1. Al3Sc(111)/SiO2(0001) coincidence interface (α-quartz, O-terminated), Cu on Sc site, one impurity atom per 0.87 nm², near-coincidence match of 3:4 surface cells, in-plane rotation 30°, misfit accommodated by straining SiO2 1.7% and 1.7%: DFT (r2SCAN) (remark: not checked against measurements; an idealized interface, with no sites tried inside the SiO2; the partner has distorted; a lower structure may exist; the solute relaxes over 1 Å off that site) minimum segregation energy over all sites, relative to a substitutional site in bulk Al3Sc (negative if bound) -1.03 eV
2. Cl substituting for Al at the Σ3 (112)[1-10] symmetric tilt grain boundary in L12 Al3Sc, substituting for Al 0.3 Å from the boundary plane, one solute atom per 1.64 nm²: DFT (r2SCAN) (remark: not checked against measurements) solute binding energy relative to a substitutional site in bulk Al3Sc, negative if bound -1.32 eV
3. Si substituting for Al at the coincidence interface of Al3Sc(111) with N-terminated TiN(111), one solute atom per 0.87 nm², matched at 1:4 surface cells, rotated by 0°, TiN strained by -3.4% and -3.4%: DFT (PBEsol) (remark: not checked against measurements; an idealized interface, with no sites tried inside the TiN) minimum segregation energy over all sites, relative to a substitutional site in bulk Al3Sc (negative if bound) -0.15 eV
4. Sc substituting for Al at the metastable form of the coincidence interface of Al3Sc(111) with N-terminated wurtzite AlN(000-1), substituting on the most compressed Al site, one antisite atom per 1.16 nm², matched at 4:13 surface cells, rotated by 13.9°, AlN strained by 3.2% and 3.2%: DFT (r2SCAN) (remark: not checked against measurements; an idealized interface, with no sites tried inside the AlN; the clean interface may be only metastable) solute binding energy relative to a substitutional site in bulk Al3Sc, negative if bound -0.79 eV
5. Si substituting for Sc at the coincidence interface of Al3Sc(111) with Ta-terminated WC-type TaN(0001), solute substitution for Sc at a distance of 3.6 Å from the interface plane, one solute per 0.87 nm², 1:4 surface-cell coincidence, 0° rotation, strain on TaN -1.6% and -1.6%: DFT (r2SCAN) (remark: not checked against measurements; an idealized interface, with no sites tried inside the TaN) solute binding energy relative to a substitutional site in bulk Al3Sc, negative if bound -0.14 eV
6. Sc substituting for Al at the coincidence interface of Al3Sc(111) with two sheets of graphene, a single antisite per 0.87 nm², commensurate at 3:16 surface unit cells, relative rotation 30°, graphene under 1.8% and 1.8% strain: RPBE+D4 (remark: not checked against measurements; an idealized interface, with no sites tried inside the graphene; the antisite atom relaxes over 1 Å off that site) minimum segregation energy over all sites, relative to a substitutional site in bulk Al3Sc (negative if bound) -1.02 eV
7. S substituting for Al at the coincidence interface of Al3Sc(111) with Si-terminated 3C-SiC(111), one impurity atom per 1.16 nm², near-coincidence match of 4:13 surface cells, in-plane rotation 13.9°, misfit accommodated by straining SiC 4.1% and 4.1%: RPBE (remark: not checked against measurements; an idealized interface, with no sites tried inside the SiC) minimum segregation energy over all sites, relative to a substitutional site in bulk Al3Sc (negative if bound) -1.55 eV